{"compound": "Ga4B2As3Sb3", "space_group": "P3m1", "system": "+1% (0001) biaxial strain", "method": "DFT (PBEsol)", "lowest optical phonon at the zone centre (negative if imaginary) [cm⁻¹]": 31.52}